DFT results

Q: What does RPBE on r²SCAN+rVV10 geometries give for Au (single atom) / free-standing pristine 1L 1H-MoTe₂ (remark: not checked against measurements)?
A: The through-sheet diffusion barrier from where the atom lands is 2.45 eV.

Q: What does LAK on r²SCAN geometries give for an In atom (bonded to 6 O; to 5 O without the defect; 2.73 Å from the defect) at an O vacancy holding two H (charge +2; as one H on metal and a hydroxyl; the missing O was bonded to 4 In; nearest metals In at 2.1 Å, In at 2.2 Å, In at 2.3 Å, In at 2.7 Å and In at 3.6 Å) in amorphous In-Ga-Zn-O (In:Ga:Zn = 4:1:1) (remark: such values missed their lab check, which had only other elements; a learned potential made the glass; includes a lasting rearrangement of the glass)?
A: The ¹¹⁵In quadrupolar coupling constant C_Q is 329 MHz.

Q: What does rev-vdW-DF2 give for the reaction Al(N(CH3)2)3Br* → Al(N(CH3)2)3* + Br* on Al-terminated Al3Ta(110) (remark: this method missed its lab check)?
A: The barrier height from the adsorbed reactant to the transition state is 0.67 eV.

Task: estimate the scalar-relativistic r²SCAN result for a pair of neutral Sc and Sb atoms in vacuum (lowest electronic state found, classical scattering by the repulsive part of the potential, Sb striking Sc at rest, by laboratory energy) (remark: not checked against measurements).
Answer: Sn at 371 eV 693 eV Å², Sn at 1113 eV 1240 eV Å², Sn at 3708 eV 2110 eV Å² and Sn at 11125 eV 3200 eV Å²

Q: What does TASK give for interstitial H near the interface of SiO2 on the polar faces of 4H-SiC (1.5 Å into the amorphous SiO2 from interface 2, the C face, (000-1), of 4H-SiC against SiO2, bonded to 2 O at charge +1, bonded to 1 O at charge -1) (remark: one site in one model; shallow levels aren't counted; includes a wider rearrangement of the stack; the H stays a proton, with its electrons on the stack's own atoms; its depth differs with its charge)?
A: The equilibrium defect charge at EF − EV = 0, referenced to the 4H-SiC valence band is 1 e and the defect charge state with the Fermi level at the conduction band edge of 4H-SiC is -1 e.

Task: estimate the rev-vdW-DF2 result for the reaction Zn(C2H5)F* → ZnF* + C2H5* on Ru(0001) (remark: this method missed its lab check; the saddle is mainly another motion than the bond's breaking).
Answer: barrier height from the adsorbed reactant to the transition state 0.20 eV and apparent activation energy relative to the gas-phase reactant -1.27 eV

Task: estimate the LAK + Landauer transport result for substitutional W on Al sites at the θ-CuAl₂ (101)[010] symmetric tilt boundary (4.34 solute atoms per nm²) (remark: the same calculation in r2SCAN missed its lab check on pure metals' clean boundaries; a lower structure of the clean boundary exists; may not be converged).
Answer: ΔγGB (specific resistance change from the clean GB) 1.11 fΩ m², ASR (area-specific resistance) 1.78 fΩ m², average probability of electron reflection 63.1 % and area-normalised Landauer conductance, G/A 0.3533 ×10¹⁵ S/m²

Q: What does r2SCAN meta-GGA give for an ordered substitutional alloy with Y occupying 1/6 of the Al sites in AlN [P6₃mc] (wurtzite structure, neutral Al5YN6 cell of symmetry P31m, in tension along [0001], other stresses relaxed)?
A: The volume change at 14.3% tensile strain is 9.5 %, the volume change at 15% tensile strain is 10.1 %, the volume change at 15.6% tensile strain is 10.6 % and the volume change at 16.2% tensile strain is 11.3 %.

Q: What does HSE06 (partly with r²SCAN force constants) + T-matrix and Boltzmann transport give for B-site Ti (TiB) in c-BN (charge +1, no free-carrier scattering, 1e20 defects/cm³) (remark: the same calculation in r2SCAN missed its lab check on dopants that give free carriers; the defect's scattering is probably a little low; from a small supercell, whose images affect the defect strongly)?
A: The drop in κ_lat at room temperature is 62 % and the defect contribution to the thermal resistivity at room temperature is 1.8 m K/kW.

Task: estimate the PBEsol (partly with r²SCAN force constants) + T-matrix and Boltzmann transport result for Al-site As (AsAl) in α-Al₂O₃ [R3̄c] (charge +2, no free-carrier scattering, averaged over directions) (remark: the same calculation in r2SCAN missed its lab check on dopants that give free carriers; the defect's scattering is probably a little low).
Answer: threshold defect concentration (10% decrease in lattice thermal conductivity κ_lat, 300 K) 5.1e+19 cm⁻³ and threshold defect concentration (50% decrease in lattice thermal conductivity κ_lat, 300 K) 9.5e+20 cm⁻³

Q: What does r²SCAN+rVV10 on rev-vdW-DF2 geometries give for an ordered monolayer of the alcohol C12H26O (R-OH → RO* + ½ H2, R = dodecyl) on Cu(111) (clean surface) (5.21 molecules per nm², 2 per cell) (remark: not checked against measurements)?
A: The reaction energy per molecule relative to the uncoated surface and gas-phase molecules (negative = favorable) is -1.27 eV and the work function of the bare surface is 4.95 eV.

Task: estimate the r2SCAN meta-GGA result for the H-H pair (Hᵢ–Hᵢ) in zinc-blende Si₀.₅Ge₀.₅ [F4̄3m] (an ordered alloy, charge 0, C2v symmetry, atom: the other of the defect's two H, with 1 H as neighbours).
Answer: largest wavenumber from the one-atom partial Hessian (rest of the lattice frozen) 2795 1/cm, ν̃_E (intermediate-stiffness axis, all other atoms fixed) 507 1/cm and Einstein-oscillator wavenumber ν̃_E for one atom vibrating along its axis of smallest force constant in an otherwise rigid lattice 440 1/cm